{"formula": "orthorhombic InLa₄OSn", "sg": "Cmcm, orthorhombic", "xc": "r2SCAN", "density of states at the Fermi energy [per eV per atom]": 0.82}
{"formula": "tetragonal BiInMg₆", "sg": "P4/mmm, tetragonal", "xc": "r2SCAN", "density of states at the Fermi energy [per eV per atom]": 0.38}
{"formula": "Ca3Pd7P2", "sg": "Cmmm", "xc": "r2SCAN", "density of states at the Fermi energy [per eV per atom]": 0.52}
{"formula": "orthorhombic OP₃Sr₆", "sg": "Cmc2₁, orthorhombic", "xc": "r2SCAN+rVV10", "density of states at the Fermi energy [per eV per atom]": 0.23}